Simulation summary

chlorinated monoclinic HfO2(-111) with 2.3 terminal and 6.9 bridging Cl per nm², recoil ejection of O from the surface, momentum imparted along the outward normal to O lying 3.14 Å below the uppermost atom and held to the surface by 4 O-Hf bonds, 1.31 nm² surface cell at 0 K by PBEsol on r²SCAN geometries (remark: not checked against measurements) => frozen-atom removal energy (to take neutral O far away with every atom frozen) 9.75 eV